DFT results

Compound  Symmetry  Case  Theory  Remark  Minimum optical phonon frequency ω_min at the Γ point (imaginary modes negative) [1/cm]
NbV7C8  P3m1  -  PET-OMat-S (machine-learned potential)  -  69.01
tetragonal Al₃BaMg  I-4m2  -  SevenNet-0 (machine-learned potential)  -  75.52
YbSbO4  I41/amd  -  PET-OMat-S (machine-learned potential)  -  83.34
O3-CrLiO₂  -  +1.6% uniaxial strain along [0001], other dimensions held  MACE-MPA-0 (machine-learned potential)  not the ground state  135.9